Ba3SbN (R3m, no. 160) by r2SCAN+rVV10 → density ρ 5.55 g/cm³, energy relative to competing phases 56 meV per atom, cohesive energy (E_coh) 3.93 eV atom⁻¹
TiSF (Pmmn) by r2SCAN meta-GGA → plasma energy (minimum over polarisation directions) 0.24 eV, planar-surface α_s 62 %, plasmonic quality factor −ε_1/ε_2 at 633 nm 0.00, reflectivity R(λ = 633 nm) 40 %, daylight transmittance at a film thickness of 10 nm 70 %, 633 nm reflectivity contrast between light polarizations 55 points
Na2Pb2Te3 (R-3m, no. 166) by HSE06 hybrid DFT → computed smallest direct band-gap energy E_g,dir 1.75 eV
K2SnO2 (P212121, no. 19) by r2SCAN meta-GGA → computed smallest direct band-gap energy E_g,dir 2.67 eV
PaO2Br (Cmcm, no. 63) by r2SCAN meta-GGA (remark: without LO-TO splitting) → highest Γ-point phonon frequency 584 cm⁻¹
Na2MgSiS4 (Pc, no. 7) by r2SCAN meta-GGA → low-frequency dielectric constant 6.3
Li2MgPdO3 (Pmmn, no. 59) by r2SCAN meta-GGA → density ρ 4.47 g/cm³, energy relative to competing phases 29 meV per atom, cohesive energy (E_coh) 4.39 eV atom⁻¹
Na7Pd4As (P4/mmm, no. 123) by r2SCAN meta-GGA → net magnetization 0.00 μ_B/atom
PdSnS (P213, no. 198) by HSE06 hybrid DFT → computed smallest direct band-gap energy E_g,dir 0.71 eV, density ρ 7.38 g/cm³
TlI2 (P-1, no. 2) by r2SCAN+rVV10 → net magnetization 0.00 μ_B/atom
Cu2CoAlO4 (P-3m1, no. 164), temperature: 300, grain: 20 by r2SCAN meta-GGA → highest principal lattice thermal conductivity (LTC) at room temperature from an r2SCAN phonon BTE calculation 84.01 W/(m K), lowest directional κ_L at room temperature (r2SCAN, phonon BTE) 75.89 W/(m K), ratio of largest to smallest principal lattice thermal conductivity at room temperature from the phonon Boltzmann equation at the r²SCAN level 1.11, average lattice thermal conductivity κ_L at room temperature without isotope scattering (Boltzmann transport equation, r2SCAN) 79.95 W/(m K), ⟨Γ/ω⟩ (phonon BTE, r2SCAN, 300 K) 1.5 %, r2SCAN BTE coherent share of κ_lat at room temperature 0.0 %
In2SeS (C2/c, no. 15) by r2SCAN+rVV10 → energy relative to competing phases 26 meV per atom
LiMgGa (Pnma, no. 62) by r2SCAN meta-GGA → width of the energy window where the principal components of Re ε differ in sign 0.00 eV, C*_ab 4, CIE 1976 lightness (L*) 86, a* -2, CIE b* -3, plasma energy (minimum over polarisation directions) 3.05 eV
NaCuHfS3 (Cmcm, no. 63) by an independent-particle absorption spectrum (r2SCAN+rVV10, shifted to HSE06's gap) → birefringence (λ = 589 nm) 0.275, optical constant n at 589 nm 2.97, computed absorption onset relative to the band gap 0.09 eV
ThAu2 (P6/mmm, no. 191) by PBEsol with the coupling to phonons → electronic specific heat coefficient γ 4.78 mJ/(mol K²)
BiCdAsBr2 (P3m1, no. 156) by r2SCAN+D4 → smallest separation ΔE_min to the next band for near-edge hole states 0.00 eV, smallest principal effective mass of holes 0.71 m₀, hole effective mass in the heaviest direction 0.75 m₀, splitting between the top two valence bands at the VBM 0.00 eV, average in-plane hole effective mass 0.71 m₀